First-principles data

gas-phase ligand exchange Rh(Me-amd)(CO)2 + BH3 → RhH(CO)2 + BH2N(C(CH3)(NCH3))(CH3), Me-amd: N,N'-dimethylacetamidinate
functional: transition-state theory with Eckart tunneling on PW6B95-D3(BJ)//ωB97X-D3(BJ)
remark: not checked against measurements; in ωB97M-V at 300 °C it's limited by collisions, so only an upper bound; overstated, as the saddle lies below the reactants; the pair may be trapped as a complex
log10 k at 100 °C (high-pressure limit, k in cm³ molecule⁻¹ s⁻¹): -9.2
log10 k at 200 °C (high-pressure limit, k in cm³ molecule⁻¹ s⁻¹): -9.2
log10 k at 300 °C (high-pressure limit, k in cm³ molecule⁻¹ s⁻¹): -9.1
log10 k at 400 °C (high-pressure limit, k in cm³ molecule⁻¹ s⁻¹): -9.1

gas-phase reaction Hf(CH3O)(MeCp)2(CH3) + SiH3OH → Hf(OSiH3)(CH3O)(MeCp)2 + CH4, second reactant: a molecular model of a lone silanol, in its smallest model; surface modeled: silica
functional: transition-state theory with Eckart tunneling on ωB97M-V//ωB97X-D3(BJ)
remark: not checked against measurements
log10 k at 100 °C (high-pressure limit, k in cm³ molecule⁻¹ s⁻¹): -20.5
log10 k at 200 °C (high-pressure limit, k in cm³ molecule⁻¹ s⁻¹): -19.7
log10 k at 300 °C (high-pressure limit, k in cm³ molecule⁻¹ s⁻¹): -19.2
log10 k at 400 °C (high-pressure limit, k in cm³ molecule⁻¹ s⁻¹): -18.7

vapor-phase oxidative addition (OA) step Co(CO)₃ + Si₂H₆ → Co(SiH₃)₂(CO)₃
functional: transition-state theory with Eckart tunneling on ωB97M-V//ωB97X-D3(BJ)
remark: this method missed its lab check on rates; overstated, as the saddle lies below the reactants; may be far slower at low pressure
log10 k at 100 °C (high-pressure limit, k in cm³ molecule⁻¹ s⁻¹): -11.6
log10 k at 200 °C (high-pressure limit, k in cm³ molecule⁻¹ s⁻¹): -12.2
log10 k at 300 °C (high-pressure limit, k in cm³ molecule⁻¹ s⁻¹): -12.5
log10 k at 400 °C (high-pressure limit, k in cm³ molecule⁻¹ s⁻¹): -12.7

reaction of RhCl(CO)₂ with HCOOH to form Rh(HCOO)(CO)₂ and HCl in the gas phase
functional: transition-state theory with Eckart tunneling on r2SCAN-D4//ωB97X-D3(BJ)
remark: the same calculation in ωB97M-V missed its lab check on rates; overstated, as the saddle lies below the reactants
log10 k at 100 °C (high-pressure limit, k in cm³ molecule⁻¹ s⁻¹): -10.2
log10 k at 200 °C (high-pressure limit, k in cm³ molecule⁻¹ s⁻¹): -11.2
log10 k at 300 °C (high-pressure limit, k in cm³ molecule⁻¹ s⁻¹): -11.8
log10 k at 400 °C (high-pressure limit, k in cm³ molecule⁻¹ s⁻¹): -12.3